## zinc-blende BP in F-43m, Te on P's site
r²SCAN results
tellurium Bader net charge at a total defect charge of +1: 0.00 e

## wurtzite cadmium selenide, Te on the Se site (Te<sub>Se</sub>)
r²SCAN+rVV10 results
tellurium Bader net charge at a total defect charge of 0: -0.61 e